amorphous SiO2 with 4.1 OH per nm², reaction O-H* + RuO4 → O-RuO3(OH)* at a full inhibitor layer of butyl(dimethylamino)dimethylsilane (bound by SiMe2(nBu)(NMe2) + H* → SiC6H15* + C2H7N; 2.1 per nm²), less one molecule per cell,, 1.45 nm² cell, gas at 10 Pa; transition-state theory on HSE06-D3(BJ)//r2SCAN+rVV10 (remark: not checked against measurements; one patch of a glass that a learned potential made; the slab has a lower form; with estimated vibrations); log10 of the first-order rate constant for reaction of the adsorbed species, in s⁻¹, at 250 °C -3.9